Q: What does RPBE on rescaled PBEsol geometries give for the solute Sn on the (0001) surface of Ru (P63/mmc) (unreconstructed, with the B step (close-packed, with a triangular microfacet), on the vicinal (01-19) surface with terraces 10.5 Å wide on average, between A and B steps in turn, one Sn per 8.1 Å of step) (remark: not checked against measurements)?
A: The energetic preference for the best step site over the best terrace site (positive for accumulation at steps) is 0.33 eV, the shift in step-edge energy per unit length for terrace-to-step transfer of tin is -41 meV/Å, the log₁₀ of the step/terrace Boltzmann population ratio per site at 25 °C (lowest-energy site of each, dilute limit) is 5.6, the log₁₀ of the step/terrace Boltzmann population ratio per site at 200 °C (lowest-energy site of each, dilute limit) is 3.5 and the log₁₀ of the step/terrace Boltzmann population ratio per site at 400 °C (lowest-energy site of each, dilute limit) is 2.5.

Q: What does RPBE on rescaled PBEsol geometries give for tin as a solute on the (110) face of Mo (Im3̄m, no. 229) (unreconstructed, with the step along [1-11], on the vicinal (5 4 -1) surface with terraces 11.5 Å wide, one Sn per 8.1 Å of step) (remark: not checked against measurements)?
A: The energetic preference for the best step site over the best terrace site (positive for accumulation at steps) is 0.21 eV, the shift in step-edge energy per unit length for terrace-to-step transfer of tin is -26 meV/Å, the log₁₀ of the step/terrace Boltzmann population ratio per site at 25 °C (lowest-energy site of each, dilute limit) is 3.6, the log₁₀ of the step/terrace Boltzmann population ratio per site at 200 °C (lowest-energy site of each, dilute limit) is 2.3 and the log₁₀ of the step/terrace Boltzmann population ratio per site at 400 °C (lowest-energy site of each, dilute limit) is 1.6.

Q: What does GGA-PBEsol give for tin as a solute on the (100) face of Cu (Fm3̄m, no. 225) (unreconstructed, with the step along [011], on the vicinal (9 -1 1) surface with terraces 11.4 Å wide, one Sn per 7.6 Å of step) (remark: not checked against measurements)?
A: The energetic preference for the best step site over the best terrace site (positive for accumulation at steps) is 0.10 eV, the shift in step-edge energy per unit length for terrace-to-step transfer of tin is -13 meV/Å, the log₁₀ of the step/terrace Boltzmann population ratio per site at 25 °C (lowest-energy site of each, dilute limit) is 1.7, the log₁₀ of the step/terrace Boltzmann population ratio per site at 200 °C (lowest-energy site of each, dilute limit) is 1.0 and the log₁₀ of the step/terrace Boltzmann population ratio per site at 400 °C (lowest-energy site of each, dilute limit) is 0.7.

Q: What does GGA-PBEsol give for the O adatom on the (111) surface of Ni (Fm3̄m, no. 225) (unreconstructed, with the A step (close-packed, with a square microfacet), on the vicinal (557) surface with terraces 12.0 Å wide, one O per 7.3 Å of step) (remark: not checked against measurements)?
A: The energetic preference for the best step site over the best terrace site (positive for accumulation at steps) is 0.18 eV, the shift in step-edge energy per unit length for terrace-to-step transfer of oxygen is -25 meV/Å, the log₁₀ of the step/terrace Boltzmann population ratio per site at 25 °C (lowest-energy site of each, dilute limit) is 3.1, the log₁₀ of the step/terrace Boltzmann population ratio per site at 200 °C (lowest-energy site of each, dilute limit) is 1.9 and the log₁₀ of the step/terrace Boltzmann population ratio per site at 400 °C (lowest-energy site of each, dilute limit) is 1.4.